Calculated properties

PBE0-D3(BJ)//ωB97X-D3(BJ) gives the gas-phase complex formed between Ta(CH₃)₃Cl₂ and CH₃C(O)OH before protolysis releases CH₄ and leaves Ta(CH₃C(O)O)(CH₃)₂Cl₂ (multiplicity = 1) (remark: not checked against measurements) a H_rel (298 K, separated reactants as zero) of -38.3 kJ mol⁻¹.
ωB97M-V//ωB97X-D3(BJ) gives the prereaction complex for gas-phase formation of Ta(NH₂NH)(CH₃)₃Cl and HCl from Ta(CH₃)₃Cl₂ and N₂H₄ by protonolysis (multiplicity = 1) (remark: not checked against measurements) a H_rel (298 K, separated reactants as zero) of -65.1 kJ mol⁻¹.
ωB97M-V//ωB97X-D3(BJ) gives the reactant complex of the gas-phase protolysis TaBr5 + CH3CH2OH → Ta(CH3CH2O)Br4 + HBr (singlet) (remark: not checked against measurements) a H_rel (298 K, separated reactants as zero) of -91.5 kJ mol⁻¹.
PW6B95-D3(BJ)//ωB97X-D3(BJ) predicts that the prereaction complex for gas-phase formation of Nb(NH₂)₄Cl and HCl from Nb(NH₂)₃Cl₂ and NH₃ by protonolysis (multiplicity = 1) (remark: not checked against measurements) has a H_rel (298 K, separated reactants as zero) of -79.2 kJ mol⁻¹.
ωB97M-V//ωB97X-D3(BJ) predicts that the prereaction complex for gas-phase formation of Mo(HCOO)I₃ and HI from MoI₄ and HCOOH by protonolysis (in the S = 1 spin state) (remark: not checked against measurements) has a H_rel (298 K, separated reactants as zero) of -52.2 kJ mol⁻¹.
r2SCAN-D4//ωB97X-D3(BJ) predicts that the product complex of the gas-phase ligand exchange Ta((CH3)3CN)(N(CH3)2)3 + SiH2I2 → Ta((CH3)3CN)(N(CH3)2)2I + SiH2IN(CH3)2 (multiplicity = 1) (remark: not checked against measurements) has a H_rel (298 K, separated reactants as zero) of -136.2 kJ mol⁻¹.
PBE0-D3(BJ)//ωB97X-D3(BJ) gives the prereaction complex for gas-phase formation of Pt(OH)₂(CO)₂ and CH₄ from Pt(CH₃)(OH)(CO)₂ and H₂O by protonolysis (multiplicity = 1) (remark: not checked against measurements) a H_rel (298 K, separated reactants as zero) of -31.9 kJ mol⁻¹.
PBE0-D3(BJ)//ωB97X-D3(BJ) predicts that the reactant complex of the gas-phase abstraction Rh(EtCp)(CO)2 + H → Rh(cyclo[C(CH2CH2)CHCHCHCH])(CO)2 + H2 (doublet) (remark: not checked against measurements) has a H_rel (298 K, separated reactants as zero) of -102.3 kJ mol⁻¹.
PW6B95-D3(BJ)//ωB97X-D3(BJ) predicts that the Hf(CH₃O)₃Cl···SiH₂ClOCH₃ product complex formed by gas-phase ligand exchange between Hf(CH₃O)₄ and SiH₂Cl₂ (multiplicity = 1) (remark: not checked against measurements) has a H_rel (298 K, separated reactants as zero) of -127.4 kJ mol⁻¹.
PBE0-D3(BJ)//ωB97X-D3(BJ) predicts that an intermediate of the gas-phase oxidative addition RhH(PF3)3 + H2 → RhH3(PF3)3 (singlet, with both the old and the new bonds) (remark: not checked against measurements) has a H_rel (298 K, separated reactants as zero) of -37.4 kJ mol⁻¹.
r2SCAN-D4//ωB97X-D3(BJ) predicts that the ZnCl₂·CH₃CH(CH₃)OH reactant complex preceding gas-phase protolysis to Zn(CH₃CH(CH₃)O)Cl + HCl (multiplicity = 1) (remark: not checked against measurements) has a H_rel (298 K, separated reactants as zero) of -82.1 kJ mol⁻¹.
PW6B95-D3(BJ)//ωB97X-D3(BJ) predicts that the reactant complex of the gas-phase oxidative addition Ru(dmbd)(CO)2 + HBr → RuH(dmbd)Br(CO)2 (singlet; dmbd: 2,3-dimethylbutadiene) (remark: not checked against measurements) has a H_rel (298 K, separated reactants as zero) of -45.9 kJ mol⁻¹.
PW6B95-D3(BJ)//ωB97X-D3(BJ) predicts that the reactant complex of the gas-phase reaction Ru(C2H5)Cp(CO)2 + Si(CH3)(OSiH3)3 → Ru(C2H5)(CH3)(CO)2 + Si(OSiH3)3(cyclo[CHCHCHCHCH]) (singlet; second reactant: a molecular model of a methyl; surface modeled: a low-k organosilicate) (remark: not checked against measurements) has a H_rel (298 K, separated reactants as zero) of -25.0 kJ mol⁻¹.
ωB97M-V//ωB97X-D3(BJ) predicts that the product complex of the gas-phase protonolysis Al(N(CH₃)₂)3 + N₂H₄ → Al(N(CH₃)₂)2(NH₂NH) + HN(CH₃)₂ (multiplicity = 1) (remark: not checked against measurements) has a H_rel (298 K, separated reactants as zero) of -115.7 kJ mol⁻¹.
r2SCAN-D4//ωB97X-D3(BJ) gives an intermediate of the gas-phase ligand exchange Hf(N(CH3)2)3Cp + AlH3 → HfH(N(CH3)2)3 + AlH2Cp (singlet state, old and new bonds both present) (remark: not checked against measurements) a H_rel (298 K, separated reactants as zero) of -38.8 kJ mol⁻¹.
ωB97M-V//ωB97X-D3(BJ) gives an intermediate in the gas-phase ligand-exchange reaction SnH₂Cl₂ + AlH₃ → SnH₃Cl + AlH₂Cl (singlet state, old and new bonds both present) (remark: not checked against measurements) a H_rel (298 K, separated reactants as zero) of -57.0 kJ mol⁻¹.
PBE0-D3(BJ)//ωB97X-D3(BJ) predicts that an intermediate of the gas-phase ligand exchange Ir(EtCp)(cod) + AlCl3 → Ir(cod)Cl + Al(EtCp)Cl2 (singlet, with both the old and the new bonds; cod: 1,5-cyclooctadiene) (remark: not checked against measurements) has a H_rel (298 K, separated reactants as zero) of -34.2 kJ mol⁻¹.
r2SCAN-D4//ωB97X-D3(BJ) predicts that the product complex of the gas-phase ligand exchange SiH3N(CH3)2 + Ga(CH3)3 → SiH2(CH3)(N(CH3)2) + GaH(CH3)2 (multiplicity = 1) (remark: not checked against measurements) has a H_rel (298 K, separated reactants as zero) of -96.2 kJ mol⁻¹.
PBE0-D3(BJ)//ωB97X-D3(BJ) gives the reactant complex of the gas-phase protolysis Pt(CH3)(cod)F + HF → Pt(cod)F2 + CH4 (singlet; cod: 1,5-cyclooctadiene) (remark: not checked against measurements) a H_rel (298 K, separated reactants as zero) of -62.6 kJ mol⁻¹.
ωB97M-V//ωB97X-D3(BJ) gives an intermediate of the gas-phase ligand exchange Ru(CH2CHCH2)2(cod) + AlCl3 → Ru(CH2CHCH2)(cod)Cl + Al(CH2CHCH2)Cl2 (singlet, with both the old and the new bonds; cod: 1,5-cyclooctadiene) (remark: not checked against measurements) a H_rel (298 K, separated reactants as zero) of -63.8 kJ mol⁻¹.
r2SCAN-D4//ωB97X-D3(BJ) gives the product complex of the gas-phase protolysis Rh(EtCp)(chd) + PH3 → Rh(PH2)(chd) + EtCpH (singlet; EtCpH: 1-ethylcyclopentadiene, chd: 1,3-cyclohexadiene) (remark: not checked against measurements) a H_rel (298 K, separated reactants as zero) of 25.7 kJ mol⁻¹.
PBE0-D3(BJ)//ωB97X-D3(BJ) predicts that the reactant complex of the gas-phase protolysis Ir(acac)(cod) + HN(CH3)2 → Ir(N(CH3)2)(cod) + Hacac (singlet; Hacac: acetylacetone (enol), acac: acetylacetonate, cod: 1,5-cyclooctadiene) (remark: not checked against measurements) has a H_rel (298 K, separated reactants as zero) of -17.6 kJ mol⁻¹.
r2SCAN-D4//ωB97X-D3(BJ) gives the reactant adduct of the vapor-phase abstraction step Nb(CH₃O)₅ + CH₃ → Nb(CH₃O)₄(HCHO) + CH₄ (S = 1/2) (remark: not checked against measurements) a H_rel (298 K, separated reactants as zero) of -6.8 kJ mol⁻¹.
PW6B95-D3(BJ)//ωB97X-D3(BJ) gives the CoClI···SiH₂ClI product complex formed by gas-phase ligand exchange between CoCl₂ and SiH₂I₂ (multiplicity = 4) (remark: not checked against measurements) a H_rel (298 K, separated reactants as zero) of -81.4 kJ mol⁻¹.